Calculated properties

Crystal & System & Theory & Remark & Result \\
\hline
α-cristobalite SiO2(101) with 4.9 single silanols per nm² & recoil ejection of OH from the surface, 7.357 eV center-of-mass recoil of OH along the outward normal, with its O atom 0.18 Å below the highest atom and 1 O-Si bond to the substrate, cell area 1.63 nm², T = 0 K, one trajectory & r2SCAN molecular dynamics & - & largest displacement in the slab (as the OH comes clear) 1.37 Å \\
Ge(100)-(2×1), with one SH and one H on each dimer, and every SH on the same side of the row & recoil ejection of Ge(SH) from the surface, kick along the outward normal to the group Ge(SH) as a whole, which has 3 Ge-Ge bonds to the surface and whose Ge lies 2.38 Å below the highest atom, 1.28 nm² cell at 0 K, one trajectory after a recoil of 6.926 eV & r2SCAN molecular dynamics & - & largest displacement in the slab (as the Ge(SH) comes clear) 1.56 Å \\
rearranged form of amorphous Si3N4 with NH2 and NH, then modified (added HCl: 5.2 per nm²) & recoil ejection of NH4 from the surface, kick along the outward normal to the group NH4 as a whole, which has no covalent bonds to the surface and whose N lies 1.01 Å below the highest atom, 1.16 nm² cell at 0 K, one trajectory after a recoil of 5.975 eV & r2SCAN molecular dynamics & a learned potential made the glass & largest displacement in the slab (as the NH4 comes clear) 0.14 Å \\
(100)-oriented TiN with 1.4 × 10¹⁴ oxygen atoms/cm² added to its bare surface & recoil ejection of TiO from the surface, 0.71 nm² cell, 0 K, one simulation of a 7.891 eV kick along the outward normal to the whole TiO unit, which is anchored by 5 Ti-N bonds and whose Ti sits 1.66 Å below the top atom & r2SCAN molecular dynamics & - & largest displacement in the slab (as the TiO comes clear) 0.15 Å \\
amorphous Si2N2O with 1.7 NH2, 3.4 OH and 3.4 NH per nm² & recoil ejection of NH2 from the surface, kick along the outward normal to the group NH2 as a whole, which has 1 N-Si bond to the surface and whose N lies 0.66 Å below the highest atom, 1.18 nm² cell at 0 K, one trajectory after a recoil of 5.7 eV & r2SCAN molecular dynamics & a learned potential made the glass & largest displacement in the slab (as the NH2 comes clear) 0.43 Å \\
p(2×2)-reconstructed Si(100) slab (initially adsorbate-free, tilted dimers) with H added at a surface density of 10.2 nm⁻² & recoil ejection of SiH2 from the surface, 6.548 eV center-of-mass recoil of SiH$_{2}$ along the outward normal, with its Si atom 1.27 Å below the highest atom and 2 Si-Si bonds to the substrate, cell area 1.18 nm², T = 0 K, one trajectory & r2SCAN molecular dynamics & - & largest displacement in the slab (as the SiH2 comes clear) 0.75 Å \\
fluorinated MgO(111), with 13.1 bridging F per nm² & recoil ejection of MgF from the surface, kick along the outward normal to the group MgF as a whole with ligands that it shared with its neighbours, which has 3 Mg-O, 2 Mg-F and 2 F-Mg bonds to the surface and whose Mg lies 0.96 Å below the highest atom, 0.91 nm² cell at 0 K, one trajectory after a recoil of 14.01 eV & r2SCAN molecular dynamics & - & largest displacement in the slab (as the MgF comes clear) 0.46 Å \\
Si0.5Ge0.5(100)-(2×1), with one H on each dimer atom, then modified (added HCl: 4.9 per nm²) & recoil ejection of SiCl3 from the surface, kick along the outward normal to the group SiCl3 as a whole, which has 1 Si-Ge bond to the surface and whose Si lies 1.18 Å below the highest atom, 1.22 nm² cell at 0 K, one trajectory after a recoil of 3.918 eV & r2SCAN molecular dynamics & - & largest displacement in the slab (as the SiCl3 comes clear) 1.36 Å \\